Relaxed structures from a DFT study of interstitial Ni at the As core of the Frank partial of vacancy type in GaAs (F-43m)

They can include metastable forms and reference structures, such as a clean host or a free molecule. Learned potentials proposed many of the starting structures, and made any amorphous part.

The defect in the dipole's cell (As308Ga308Ni, charge +1, net moment 1 μB), relaxed in r2SCAN:
617
Lattice="21.3215 -21.2769 -1.8854 20.0624 21.2769 1.9412 0 0 16.0337" pbc="T T T"
Ga 10.276 -3.629 -0.071
Ga 26.281 -11.035 0.042
As 26.289 -8.579 0.037
As 19.377 -8.494 0.04
Ga 21.698 -7.75 0.04
Ga 28.536 -7.613 0.025
As 33.067 -7.453 0.042
Ga 14.808 -7.371 0.036
Ga 7.865 -6.644 0.03
As 21.707 -5.305 0.032
As 28.513 -5.205 0.028
As 14.837 -4.931 0.024
Ga 24.008 -4.54 0.032
Ga 17.188 -4.319 0.034
As 7.912 -4.172 0.012
Ga 30.555 -3.878 0.042
Ga 3.348 -2.956 0.023
As 24.101 -2.107 0.025
Ga 29.543 -1.696 0.038
Ga 19.555 -1.166 0.043
Ga 26.365 -1.222 0.017
As 3.49 -0.47 0.035
As 37.709 -0.353 0.047
As 19.103 -18.341 0.089
Ga 21.488 -17.576 0.095
As 21.578 -15.114 0.073
Ga 23.932 -14.333 0.07
Ga 16.943 -14.098 0.067
As 23.965 -11.871 0.053
As 16.999 -11.631 0.051
Ga 19.344 -10.944 0.053
Ga 12.431 -10.401 0.063
As 12.445 -7.944 0.066
Ga 35.272 -6.258 0.058
As 35.279 -3.733 0.052
Ga 37.637 -2.849 0.055
As 17.234 -1.897 0.05
As 12.655 1.858 0.291
As 13.639 -1.556 1.92
Ga 9.461 7.571 1.854
As 14.099 7.645 1.947
As 9.53 10.028 1.905
Ga 11.683 11.338 1.931
Ga 29.689 -10.631 2.048
As 22.838 -8.582 2.044
As 15.924 -8.268 2.037
As 29.763 -8.167 2.047
Ga 25.147 -7.763 2.04
As 8.963 -7.562 2.041
Ga 18.269 -7.619 2.043
Ga 11.314 -6.958 2.039
As 25.149 -5.312 2.035
As 18.294 -5.181 2.036
As 11.319 -4.469 2.034
Ga 20.608 -4.452 2.037
Ga 27.408 -4.384 2.027
As 31.89 -4.276 2.044
Ga 13.703 -3.998 1.989
As 4.5 -3.834 2.023
Ga 6.889 -3.175 2.018
Ga 34.055 -2.934 2.05
As 20.689 -2.015 2.033
As 27.726 -1.953 2.028
Ga 22.997 -1.247 2.033
Ga 16.057 -1.055 2.034
As 7.165 -0.655 2.002
As 34.066 -0.306 2.039
Ga 4.804 0.317 2.012
Ga 38.948 0.456 2.049
Ga 31.875 0.994 2.027
As 23.002 1.181 2.031
Ga 25.308 1.957 2.026
Ga 18.476 2.102 2.046
As 4.951 2.82 2.021
As 32.157 3.477 2.018
Ga 34.541 4.033 2.02
As 25.306 4.364 2.023
Ga 27.651 4.931 2.018
Ga 20.843 5.308 2.035
As 7.346 6.192 1.964
As 34.651 6.52 2.005
As 27.728 7.364 2.003
As 20.851 7.747 2
Ga 30.106 7.866 2.002
Ga 23.166 8.484 1.999
Ga 16.345 8.588 1.979
As 30.126 10.324 1.99
As 23.19 10.927 1.982
As 16.307 11.028 1.961
Ga 25.53 11.606 1.985
Ga 18.614 11.87 1.97
As 25.562 14.054 1.971
As 18.635 14.325 1.957
Ga 20.975 15.107 1.964
As 21.04 17.566 1.955
As 22.674 -18.405 2.106
Ga 17.935 -17.487 2.091
As 25.114 -15.144 2.078
As 18.059 -15.008 2.073
Ga 20.419 -14.273 2.075
Ga 27.451 -14.281 2.063
As 20.476 -11.81 2.059
As 27.471 -11.784 2.055
As 13.546 -11.334 2.056
Ga 22.81 -11.04 2.056
Ga 15.898 -10.718 2.053
Ga 31.893 -6.785 2.052
As 16.183 1.338 2.067
Ga 7.341 3.621 2.051
As 18.552 4.532 2.06
Ga 14.018 5.253 2.15
As 11.597 4.711 2.565
As 10.858 6.847 3.71
Ga 12.895 8.276 3.924
As 12.889 10.71 3.938
As 15.146 14.253 3.949
As 17.5 17.601 3.948
As 19.966 20.879 3.946
Ga 12.437 -10.391 4.044
As 26.28 -8.577 4.048
As 19.377 -8.496 4.048
As 12.446 -7.935 4.021
Ga 21.7 -7.752 4.048
Ga 28.512 -7.581 4.037
Ga 14.807 -7.356 4.025
Ga 7.847 -6.654 4.045
As 21.71 -5.307 4.041
As 28.499 -5.184 4.038
As 14.828 -4.912 3.996
Ga 24.011 -4.542 4.04
Ga 17.182 -4.32 4.033
As 7.878 -4.185 4.047
Ga 30.554 -3.878 4.043
Ga 3.351 -2.958 4.022
As 24.103 -2.109 4.04
As 17.238 -1.899 4.009
Ga 29.543 -1.696 4.017
Ga 19.556 -1.164 4.021
Ga 26.368 -1.227 4.04
As 3.499 -0.474 3.995
Ga 1.158 0.399 3.993
As 30.537 0.5 4.036
Ga 35.358 0.517 4.035
As 26.403 1.153 4.041
Ga 21.87 2.023 4.027
As 35.616 3.048 4.028
Ga 3.739 3.656 4.01
As 28.739 4.12 4.04
As 21.924 4.456 4.044
Ga 31.126 4.48 4.034
Ga 24.231 5.197 4.045
As 31.211 6.939 4.012
Ga 33.575 7.482 4.011
As 24.277 7.627 4.003
As 17.444 7.791 4.005
Ga 26.617 8.28 3.986
Ga 19.744 8.595 4.005
As 26.645 10.714 3.983
As 19.75 11.041 3.981
Ga 29.02 11.253 3.991
Ga 15.13 11.777 3.962
Ga 22.078 11.801 3.983
As 22.118 14.257 3.97
Ga 24.471 14.968 3.976
Ga 17.465 15.133 3.959
Ga 19.868 18.402 3.955
As 19.104 -18.341 4.1
Ga 21.489 -17.579 4.109
As 21.577 -15.116 4.084
Ga 23.931 -14.337 4.083
Ga 16.941 -14.104 4.074
As 23.958 -11.873 4.064
As 16.999 -11.638 4.058
Ga 26.27 -11.036 4.057
Ga 19.343 -10.946 4.06
As 33.076 -7.471 4.053
Ga 35.274 -6.261 4.065
Ga 10.243 -3.679 4.143
As 35.279 -3.735 4.052
Ga 37.636 -2.848 4.063
Ga 12.69 -0.871 4.088
As 37.707 -0.352 4.052
Ga 8.236 0.09 4.128
As 19.569 1.267 4.051
Ga 15.063 2.138 4.067
As 8.518 2.605 4.072
As 15.177 4.525 4.126
Ga 17.446 5.361 4.061
Ga 10.964 3.09 4.27
As 12.78 1.459 4.487
As 10.321 -1.271 4.753
Ga 28.618 1.83 4.795
As 7.347 6.149 5.928
Ga 9.574 7.296 5.865
As 9.611 9.853 5.861
Ga 11.687 11.309 5.945
As 27.488 -11.801 6.049
Ga 29.718 -10.67 5.977
As 15.916 -8.27 6.033
As 29.774 -8.191 6.012
Ga 25.145 -7.758 6.05
As 8.965 -7.583 6.048
Ga 18.262 -7.624 6.049
Ga 31.891 -6.782 6.047
As 25.151 -5.309 6.045
As 18.286 -5.188 6.037
As 11.409 -4.683 6.049
Ga 20.6 -4.456 6.041
Ga 27.409 -4.377 6.044
As 31.889 -4.269 6.048
As 4.462 -3.851 6.034
As 20.657 -2.021 6.037
As 27.748 -1.949 6.04
Ga 22.971 -1.256 6.039
Ga 16.198 -1.054 6.039
As 34.126 -0.336 6.048
Ga 4.66 0.337 6.026
Ga 31.935 0.873 6.037
As 22.943 1.171 6.036
Ga 25.224 1.915 6.031
As 4.945 2.821 6.013
As 32.154 3.413 6.026
Ga 34.526 4.023 6.03
As 25.348 4.344 6.029
Ga 27.677 5.063 6.023
Ga 20.816 5.301 6.048
As 34.648 6.511 6.018
As 27.713 7.46 6.01
As 14.004 7.593 5.975
As 20.861 7.741 6.005
Ga 30.108 7.885 6.009
Ga 23.173 8.484 6.005
Ga 16.269 8.552 5.998
As 30.133 10.338 5.998
As 23.186 10.923 5.99
As 16.288 11.004 5.974
Ga 25.53 11.58 5.993
Ga 18.599 11.858 5.981
As 25.552 14.031 5.983
As 18.628 14.316 5.967
Ga 20.971 15.102 5.971
As 21.041 17.563 5.959
As 22.688 -18.403 6.118
Ga 17.932 -17.487 6.099
As 25.134 -15.144 6.085
As 18.057 -15.008 6.082
Ga 20.414 -14.273 6.083
Ga 27.489 -14.306 6.072
As 20.473 -11.81 6.067
As 13.536 -11.313 6.063
Ga 22.806 -11.038 6.065
Ga 15.894 -10.718 6.055
As 22.838 -8.581 6.054
Ga 11.349 -7.105 6.056
Ga 13.768 -4.107 6.053
Ga 6.827 -3.176 6.05
Ga 34.07 -2.949 6.057
As 13.878 -1.697 6.05
As 6.916 -0.643 6.07
Ga 38.956 0.455 6.057
As 16.157 1.355 6.106
Ga 18.47 2.104 6.074
Ga 7.359 3.611 6.051
As 18.517 4.535 6.082
Ga 13.964 5.176 6.124
As 11.985 3.744 6.42
Ni 13.054 1.699 6.821
As 10.375 -1.202 7.276
Ga 28.618 1.831 7.267
Ga 10.279 -3.626 7.947
Ga 12.688 -0.514 7.893
Ga 8.335 0.191 7.947
As 10.722 6.833 7.936
As 26.289 -8.578 8.05
Ga 28.536 -7.613 8.03
Ga 7.863 -6.644 8.046
As 21.708 -5.307 8.046
As 28.512 -5.205 8.037
As 14.86 -4.993 8.045
Ga 24.009 -4.542 8.047
As 7.914 -4.173 8.03
Ga 3.347 -2.957 8.041
As 24.105 -2.108 8.039
Ga 26.369 -1.223 8.032
Ga 1.155 0.401 8.032
As 30.534 0.501 8.035
As 26.404 1.156 8.025
As 35.615 3.046 8.035
Ga 3.764 3.657 8.017
As 28.739 4.125 8.01
As 21.93 4.452 8.042
Ga 31.127 4.482 8.014
Ga 24.234 5.194 8.016
As 31.212 6.94 8.012
Ga 33.571 7.497 8.015
As 24.272 7.623 8.015
As 17.453 7.799 7.997
Ga 12.816 8.219 7.982
Ga 26.612 8.272 8.031
Ga 19.75 8.596 8
As 12.872 10.676 7.962
As 26.636 10.704 8.008
As 19.751 11.04 7.987
Ga 29.008 11.241 8.002
Ga 15.111 11.767 7.973
Ga 22.077 11.797 7.992
As 15.141 14.25 7.961
As 22.109 14.25 7.979
Ga 24.458 14.957 7.982
Ga 17.462 15.133 7.968
As 17.502 17.603 7.956
Ga 19.875 18.405 7.963
As 19.991 20.883 7.953
As 19.102 -18.339 8.106
Ga 21.487 -17.575 8.111
As 21.577 -15.113 8.087
Ga 23.932 -14.332 8.082
Ga 16.943 -14.097 8.083
As 23.965 -11.87 8.066
As 16.998 -11.631 8.066
Ga 26.282 -11.034 8.053
Ga 19.343 -10.946 8.069
Ga 12.428 -10.409 8.081
As 19.376 -8.496 8.055
As 12.445 -7.956 8.083
Ga 21.698 -7.751 8.055
Ga 14.818 -7.417 8.055
As 33.067 -7.447 8.063
Ga 35.272 -6.255 8.077
Ga 17.197 -4.337 8.051
Ga 30.555 -3.88 8.053
As 35.279 -3.731 8.07
Ga 37.637 -2.847 8.073
As 17.251 -1.917 8.059
Ga 29.544 -1.697 8.051
Ga 19.566 -1.179 8.06
As 3.49 -0.471 8.053
As 37.709 -0.352 8.064
Ga 35.358 0.515 8.06
As 19.603 1.252 8.053
Ga 21.893 2.018 8.057
Ga 14.967 2.169 8.149
As 8.567 2.811 8.078
Ga 17.408 5.374 8.092
As 15.121 4.565 8.168
Ga 10.699 4.301 8.426
As 12.277 1.88 8.971
As 13.675 -1.658 9.919
Ga 9.467 7.588 9.858
As 9.53 10.042 9.921
As 11.323 -4.481 10.047
Ga 27.41 -4.386 10.042
Ga 13.721 -4.074 10
As 4.5 -3.836 10.041
Ga 6.888 -3.175 10.034
As 20.701 -2.023 10.05
As 27.728 -1.955 10.043
Ga 23.007 -1.25 10.05
Ga 16.069 -1.083 10.031
As 7.161 -0.659 10.018
Ga 4.804 0.316 10.03
Ga 31.874 0.995 10.044
As 16.215 1.318 10.034
Ga 25.319 1.955 10.045
Ga 18.503 2.102 10.039
As 4.962 2.818 10.044
As 32.156 3.477 10.035
Ga 34.54 4.033 10.036
As 25.309 4.362 10.037
Ga 27.653 4.929 10.034
Ga 20.839 5.308 10.045
As 7.358 6.189 9.983
As 34.65 6.519 10.022
As 27.727 7.361 10.019
As 14.085 7.672 9.981
As 20.849 7.746 10.015
Ga 30.105 7.863 10.019
Ga 23.165 8.483 10.015
Ga 16.338 8.593 9.998
As 30.123 10.319 10.007
As 23.188 10.926 9.999
As 16.307 11.032 9.981
Ga 11.683 11.346 9.955
Ga 25.528 11.605 10.002
Ga 18.614 11.872 9.987
As 25.56 14.052 9.988
As 18.635 14.326 9.975
Ga 20.975 15.107 9.982
As 21.04 17.566 9.973
As 22.673 -18.404 10.121
Ga 17.934 -17.486 10.107
As 25.109 -15.143 10.091
As 18.058 -15.006 10.09
Ga 20.418 -14.272 10.091
Ga 27.444 -14.28 10.067
As 20.475 -11.809 10.075
As 27.467 -11.78 10.067
As 13.547 -11.338 10.075
Ga 22.81 -11.039 10.071
Ga 15.901 -10.728 10.076
Ga 29.674 -10.607 10.052
As 22.838 -8.582 10.061
As 15.929 -8.283 10.066
As 29.756 -8.149 10.059
Ga 25.147 -7.763 10.055
As 8.96 -7.566 10.057
Ga 18.272 -7.627 10.062
Ga 11.312 -6.968 10.055
Ga 31.89 -6.775 10.069
As 25.15 -5.312 10.051
As 18.303 -5.192 10.054
Ga 20.615 -4.458 10.056
As 31.887 -4.268 10.061
Ga 34.054 -2.93 10.067
As 34.065 -0.304 10.056
Ga 38.947 0.458 10.066
As 23.018 1.176 10.052
Ga 7.362 3.613 10.06
As 18.546 4.53 10.065
Ga 13.973 5.284 10.198
As 11.556 4.797 10.762
As 12.783 1.492 11.416
As 10.822 6.949 11.781
As 12.449 -7.937 12.037
As 14.837 -4.923 12.026
Ga 17.191 -4.325 12.048
Ga 3.349 -2.96 12.038
As 17.253 -1.905 12.014
Ga 29.542 -1.694 12.036
Ga 19.569 -1.168 12.034
Ga 12.694 -0.838 12.019
As 3.496 -0.475 12.011
Ga 1.156 0.399 12.01
Ga 21.875 2.022 12.039
Ga 15.092 2.12 12.009
As 35.615 3.05 12.045
Ga 3.736 3.658 12.021
As 31.211 6.937 12.029
Ga 33.574 7.479 12.029
As 24.277 7.626 12.018
As 17.443 7.787 12.018
Ga 12.891 8.303 11.965
Ga 26.617 8.278 12.002
Ga 19.743 8.593 12.022
As 12.892 10.729 11.969
As 26.644 10.712 11.999
As 19.749 11.039 11.997
Ga 29.018 11.25 12.007
Ga 15.133 11.783 11.984
Ga 22.077 11.8 12.001
As 15.147 14.257 11.969
As 22.117 14.255 11.988
Ga 24.471 14.968 11.993
Ga 17.466 15.135 11.977
As 17.5 17.602 11.966
Ga 19.868 18.402 11.972
As 19.965 20.879 11.963
As 19.103 -18.341 12.116
Ga 21.487 -17.579 12.124
As 21.575 -15.116 12.1
Ga 23.928 -14.335 12.097
Ga 16.942 -14.105 12.095
As 23.956 -11.872 12.08
As 17 -11.64 12.083
Ga 26.268 -11.034 12.071
Ga 19.345 -10.947 12.08
Ga 12.437 -10.392 12.062
As 26.279 -8.576 12.065
As 19.379 -8.497 12.07
Ga 21.702 -7.754 12.068
Ga 28.51 -7.578 12.057
As 33.07 -7.457 12.074
Ga 14.811 -7.364 12.054
Ga 7.855 -6.643 12.062
Ga 35.273 -6.257 12.083
As 21.713 -5.308 12.063
As 28.497 -5.181 12.057
Ga 24.014 -4.544 12.06
As 7.892 -4.17 12.062
Ga 30.552 -3.875 12.062
Ga 10.26 -3.659 12.15
As 35.278 -3.732 12.07
Ga 37.636 -2.847 12.08
As 24.106 -2.11 12.061
Ga 26.371 -1.23 12.06
As 37.707 -0.351 12.069
Ga 8.227 0.093 12.141
As 30.536 0.501 12.054
Ga 35.357 0.518 12.052
As 26.404 1.151 12.064
As 19.575 1.265 12.055
As 8.55 2.597 12.1
As 28.738 4.119 12.058
As 15.186 4.505 12.124
As 21.928 4.456 12.051
Ga 31.125 4.479 12.052
Ga 24.234 5.196 12.057
Ga 17.454 5.359 12.071
Ga 11.032 2.972 12.326
As 10.338 -1.233 12.758
Ga 28.617 1.83 12.816
As 7.329 6.162 13.941
Ga 9.511 7.383 13.861
As 9.58 9.912 13.883
Ga 29.702 -10.652 14.009
As 29.769 -8.179 14.039
Ga 13.754 -4.05 14.044
As 4.463 -3.849 14.05
As 13.88 -1.618 13.996
Ga 16.223 -1.05 14.038
Ga 4.655 0.34 14.041
As 4.943 2.824 14.024
As 32.154 3.413 14.044
Ga 34.526 4.023 14.048
As 25.346 4.343 14.045
Ga 27.676 5.063 14.04
As 34.648 6.511 14.037
As 13.989 7.515 13.989
As 27.712 7.46 14.027
As 20.867 7.742 14.02
Ga 30.108 7.884 14.027
Ga 16.255 8.518 14.015
Ga 23.179 8.487 14.021
As 30.133 10.338 14.015
As 23.191 10.927 14.006
As 16.281 10.98 13.991
Ga 11.68 11.328 13.967
Ga 25.535 11.586 14.009
Ga 18.593 11.845 13.998
As 25.559 14.038 14
As 18.624 14.308 13.983
Ga 20.968 15.097 13.988
As 21.038 17.56 13.976
As 22.685 -18.403 14.132
Ga 17.932 -17.488 14.117
As 25.126 -15.143 14.102
As 18.058 -15.01 14.101
Ga 20.416 -14.273 14.101
Ga 27.476 -14.301 14.088
As 20.475 -11.81 14.087
As 27.48 -11.797 14.068
As 13.537 -11.312 14.081
Ga 22.808 -11.039 14.084
Ga 15.894 -10.714 14.079
As 22.839 -8.582 14.074
As 15.916 -8.262 14.064
Ga 25.147 -7.759 14.07
As 8.971 -7.576 14.063
Ga 18.263 -7.619 14.069
Ga 11.355 -7.096 14.068
Ga 31.887 -6.772 14.069
As 25.153 -5.31 14.066
As 18.284 -5.182 14.061
As 11.409 -4.668 14.059
Ga 20.6 -4.454 14.061
Ga 27.411 -4.378 14.066
As 31.886 -4.262 14.069
Ga 6.828 -3.174 14.066
Ga 34.069 -2.946 14.075
As 20.654 -2.018 14.059
As 27.748 -1.951 14.063
Ga 22.969 -1.255 14.059
As 6.913 -0.64 14.085
As 34.126 -0.334 14.065
Ga 38.955 0.455 14.074
Ga 31.934 0.873 14.055
As 22.934 1.173 14.057
As 16.148 1.355 14.07
Ga 25.218 1.915 14.051
Ga 18.459 2.111 14.057
Ga 7.356 3.616 14.055
As 18.536 4.538 14.084
Ga 20.833 5.302 14.057
Ga 14.009 5.071 14.164
As 12.041 3.513 14.543
As 10.364 -1.204 15.279
Ga 28.616 1.832 15.288
Ga 12.687 -0.533 15.828
As 10.675 6.899 15.904
Ga 8.33 0.194 15.959
Ga 1.153 0.401 16.048
As 26.4 1.157 16.043
Ga 3.758 3.659 16.029
As 28.738 4.126 16.028
Ga 31.126 4.483 16.032
Ga 24.234 5.194 16.033
As 31.212 6.941 16.03
Ga 33.572 7.498 16.033
As 24.273 7.624 16.031
As 17.465 7.801 16.012
Ga 12.835 8.206 15.987
Ga 26.613 8.275 16.048
Ga 19.76 8.599 16.015
As 12.871 10.664 15.97
As 26.639 10.707 16.025
As 19.755 11.042 16.003
Ga 29.012 11.245 16.018
Ga 15.111 11.76 15.986
Ga 22.08 11.799 16.008
As 15.14 14.245 15.976
As 22.111 14.252 15.996
Ga 24.46 14.958 15.998
Ga 17.461 15.13 15.983
As 17.501 17.601 15.972
Ga 19.874 18.404 15.979
As 19.99 20.882 15.97
As 30.533 0.501 16.054
Ga 35.359 0.515 16.077
As 19.563 1.265 16.068
Ga 21.865 2.021 16.072
Ga 15.055 2.129 16.116
As 8.549 2.837 16.093
As 35.616 3.045 16.053
As 21.929 4.454 16.061
Ga 17.458 5.38 16.102
As 15.199 4.526 16.182
Ga 10.593 4.437 16.284
